With DFT-HSE06, we obtain for C14H18Br2At2N2 (P-1, no. 2) (-1.5% uniaxial strain along [100]) (remark: doubtful) an electron effective mass of 2.82 m0.
Calculations on Ga7N2P5 (I-4m2) (+2.25% uniaxial strain along [001]) with DFT-PBEsol (remark: doubtful: the gap is so narrow that the bands may be inverted) yield an electron effective mass of 0.06 m0.
Calculations on Ga3N2As (R32, no. 155) with HSE12s yield an electron effective mass of 0.25 m0.
With DFT-PBEsol, we obtain for HgCdS2 (R3m, no. 160) (on the lattice of HgZnS2) (remark: doubtful: the gap is so narrow that the bands may be inverted) an electron effective mass of 0.04 m0.
With DFT-HSE06, we obtain for potassium cyanide (KCN) (R3m, no. 160) (remark: doubtful) an electron effective mass of 0.83 m0.
Calculations on C5H8NO3PS (P2_1/c, no. 14) (at 4.5 GPa) with DFT (LDA) (remark: doubtful) yield an electron effective mass of 5.74 m0.
Calculations on CsNaTa2O6 (Amm2, no. 38) with r2SCAN+rVV10 yield an electron effective mass of 0.51 m0.
With GLLB-SC, we obtain for HfSeBr2 (R3m, no. 160) (remark: doubtful) an electron effective mass of 2.84 m0.
With DFT (LDA), we obtain for Ba4BiTe2I (I4/mmm, no. 139) (remark: doubtful: the gap is so narrow that the bands may be inverted) an electron effective mass of 0.27 m0.
With rev-vdW-DF2, we obtain for Sn2HfPbO6 (R3, no. 146) an electron effective mass of 1.89 m0.
With DFT-r2SCAN, we obtain for SrLi2Se2 (C2/c, no. 15) (remark: doubtful) an electron effective mass of 0.55 m0.
With TPSS, we obtain for Cs2LiInCl6 (Fm-3m) (on the lattice of Cs2LiFeCl6) an electron effective mass of 0.50 m0.